Fe4Pt5Au (No. 123) | r²SCAN | small-sphere absorption in water over the 400–700 nm range: 13 μm²/μm³ | small-sphere absorption in water over the 700–1350 nm range: 5.2 μm²/μm³